Computed values

[r2SCAN+rVV10] m-Hf0.5Zr0.5O2 (-111) slab in vacuum (P21/c, 5 cation layers), Hf and Zr in alternate planes, with 1 × (O added as a peroxide) on each face per 44 Å² cell (remark: not checked against measurements): mean d(M–O_2c) on the lower-E_vac face = 1.98 Å, average Bader charge of O bonded to 2 cations at the surface with the lower vacuum level = -1.20 e, mean d(M–O_3c) on the lower-E_vac face = 2.10 Å, average Bader charge of O bonded to 3 cations at the surface with the lower vacuum level = -1.31 e, mean d(M–O_4c) on the lower-E_vac face = 2.21 Å, average Bader charge of O bonded to 4 cations at the surface with the lower vacuum level = -1.36 e
[r2SCAN on HSE06 geometries] MgO (Fm-3m), vacancy of Mg next to interstitial H, charge 0, spin 1/2, about C4v symmetry, nucleus: O with 6 Mg at 2.08 to 2.15 Å, 2.94 Å from the atom with the most spin, mean of 4 alike (remark: HSE06, which gave the structure, may spread the hole too far; in a test radical the isotropic part was over 25% off the all-electron value): isotropic hyperfine interaction with the oxygen-17 nucleus = -3.89 MHz, uniaxial hyperfine constant b of the oxygen-17 nucleus (A∥ = a + 2b) = -6.00 MHz
[B2GP-PLYP-D3(BJ)//ωB97X-D3(BJ)] gas-phase ion-pair formation e⁻ + MgEt2 → MgEt⁺ + C2H5⁻ + e⁻ (remark: not checked against measurements): thermochemical reaction threshold ΔE(0 K) = 9.00 eV
[transition-state theory on rev-vdW-DF2//r2SCAN+rVV10] hydroxylated monoclinic ZrO2(-111), with 4.5 bridging OH per nm², carrying the product of O-H* + Ru(tmm)(CO)3 → O-Ru(CO)3(tmm·H)*, reaction Ru(CO)3(tmm·H)* + H2 → RuH(CO)3* + tmm·H2, 1.33 nm² cell, gas at 10 Pa (remark: not checked against measurements; with estimated vibrations): lg(k/s⁻¹) for the reaction starting from the adsorbed state, 250 °C = 0.1
[ωB97M-V//PBE0-D3(BJ) in PySCF] gas-phase reaction IrF5 → IrF4 + F (remark: not checked against measurements): reaction enthalpy at 298 K = 170.8 kJ mol⁻¹
[r2SCAN+rVV10//rev-vdW-DF2] reaction Cu(acac)2* → Cu(acac)* + acac* on Al-terminated θ-CuAl2(001) precovered with 5.5 C2H5 per nm², 1.83 nm² cell, acac: acetylacetonate (remark: the same calculation in rev-vdW-DF2 missed its lab check on clean surfaces' barriers; the surface itself rearranges; it may split as it lands; the layer rearranges into a higher form than its reference, and a lower one may exist; getting through the layer probably has a higher barrier): activation barrier relative to the adsorbed reactant = 0.15 eV
[LAK ΔSCF on r2SCAN geometries] sandwich of non-crystalline HfO2 between TiN(001) slabs (oxygen content raised by 5.2 atoms per nm²), N atom (bonded to 5 Ti at 2.01 to 2.12 Å; 3.0 Å from the defect's centre; 2.2 Å into the electrode from the electrode's outer plane) at F on N's site (in the electrode's outer plane) in a stack (remark: atoms' shifts narrowly missed their lab check; one small model of the interface; the stack has a lower, rebuilt form; includes a wider rearrangement of the stack; atoms move off their sites): BE(N 1s) from the Fermi level after calibration against a single measured line = 396.57 eV, N 1s CLS vs. the average BE in the defect-free electrode interior = -0.66 eV
[r2SCAN+rVV10] AlCl3/GaN(10-10), clean surface, coverage 1.01 per nm², intact (remark: at best metastable, as a reacted form is lower in r2SCAN+rVV10): deformation energy of the substrate = 1.49 eV, E(adsorbate in adsorbed geometry) − E(relaxed free adsorbate) = 2.83 eV, adsorbate-slab interaction energy, excluding deformation energies = -7.78 eV, nonlocal correlation contribution to the adsorption energy (dispersion) = -0.47 eV, ZPE change on adsorption = 0.03 eV, highest harmonic vibrational frequency of the adsorbate = 537 cm⁻¹